First-principles data

1. In4AlGa3P6As2 in Pm, monoclinic: GFN1-xTB (tight binding) energy of mixing from In2Ga2P3As and In2Al2P3As in the R3m structure -10.64 meV/atom
2. 3C-SiC, In(Si) defect, substituted fraction x = 1/16: HSE06+D3(BJ) (remark: doubtful) net spin moment of the cell 1 μB
3. TiMo2WGe8 in Pm, monoclinic: r2SCAN density of states within about 0.4 eV of the Fermi level 0.326 states/eV per atom
4. chalcopyrite CuAlSe2, (110) surface plane, 4.0-Å-thick slab: r²SCAN+D3(BJ)-ATM electron affinity 3.09 eV